DFT results

Task: estimate the r2SCAN result for Pt₂CoGe [No. 69].
Answer: states at the Fermi level per eV per atom of its element (Pt 5d) 0.12, states at the Fermi level per eV per atom of its element (Co 3d) 0.47, states at the Fermi level per eV per atom of its element (Ge 4s) 0.018 and states at the Fermi level per eV per atom of its element (Ge 4p) 0.078

Q: What does r2SCAN give for MnCo2Zn2 [R-3m]?
A: The states at the Fermi level per eV per atom of its element (Mn 3d) is 0.33, the states at the Fermi level per eV per atom of its element (Co 3d) is 0.69 and the states at the Fermi level per eV per atom of its element (Zn 3d) is 0.017.

Q: What does r2SCAN give for Ca₃Zn₈ [No. 71]?
A: The states at the Fermi level per eV per atom of its element (Ca 3d) is 0.70 and the states at the Fermi level per eV per atom of its element (Zn 3d) is 0.007.

Q: What does r2SCAN give for TiWCr₄ [No. 216]?
A: The states at the Fermi level per eV per atom of its element (Ti 3d) is 0.82, the states at the Fermi level per eV per atom of its element (W 5d) is 0.61 and the states at the Fermi level per eV per atom of its element (Cr 3d) is 0.88.

Q: What does r²SCAN+U give for NpAm₆O₁₂ [No. 148]?
A: The states at the Fermi level per eV per atom of its element (Np 6d) is 0.015, the states at the Fermi level per eV per atom of its element (Np 5f) is 0.24, the states at the Fermi level per eV per atom of its element (Am 6d) is 0.027, the states at the Fermi level per eV per atom of its element (Am 5f) is 1.14 and the states at the Fermi level per eV per atom of its element (O 2p) is 0.12.

Task: estimate the r2SCAN result for Y4MgNi [F-43m].
Answer: states at the Fermi level per eV per atom of its element (Y 4d) 1.14 and states at the Fermi level per eV per atom of its element (Ni 3d) 0.31

Q: What does r2SCAN give for Ti₂Ta₄Ge₃C₃ [No. 15]?
A: The states at the Fermi level per eV per atom of its element (Ti 3d) is 1.02, the states at the Fermi level per eV per atom of its element (Ta 5d) is 0.69, the states at the Fermi level per eV per atom of its element (Ge 4s) is 0.026, the states at the Fermi level per eV per atom of its element (Ge 4p) is 0.31 and the states at the Fermi level per eV per atom of its element (C 2p) is 0.071.

Q: What does r2SCAN give for ZrPdGe [No. 11]?
A: The states at the Fermi level per eV per atom of its element (Zr 4d) is 0.48, the states at the Fermi level per eV per atom of its element (Pd 4d) is 0.14, the states at the Fermi level per eV per atom of its element (Ge 4s) is 0.007 and the states at the Fermi level per eV per atom of its element (Ge 4p) is 0.11.

Task: estimate the r2SCAN result for Fe₃IrP₈ [No. 10].
Answer: states at the Fermi level per eV per atom of its element (Fe 3d) 0.23, states at the Fermi level per eV per atom of its element (Ir 5d) 0.27 and states at the Fermi level per eV per atom of its element (P 3p) 0.078

Q: What does r²SCAN+rVV10 give for PdSbTe [No. 14]?
A: The states at the Fermi level per eV per atom of its element (Pd 4d) is 0.37, the states at the Fermi level per eV per atom of its element (Sb 5s) is 0.11, the states at the Fermi level per eV per atom of its element (Sb 5p) is 0.38, the states at the Fermi level per eV per atom of its element (Te 5s) is 0.048 and the states at the Fermi level per eV per atom of its element (Te 5p) is 0.43.

Task: estimate the r²SCAN+rVV10 result for La₄SbP₂Se [No. 10].
Answer: states at the Fermi level per eV per atom of its element (La 5d) 0.42, states at the Fermi level per eV per atom of its element (La 4f) 0.058, states at the Fermi level per eV per atom of its element (Sb 5s) 0.001, states at the Fermi level per eV per atom of its element (Sb 5p) 0.10, states at the Fermi level per eV per atom of its element (P 3p) 0.056 and states at the Fermi level per eV per atom of its element (Se 4p) 0.044

Task: estimate the r2SCAN result for HfMoAg [P4/nmm].
Answer: states at the Fermi level per eV per atom of its element (Hf 5d) 0.52, states at the Fermi level per eV per atom of its element (Mo 4d) 0.33 and states at the Fermi level per eV per atom of its element (Ag 4d) 0.033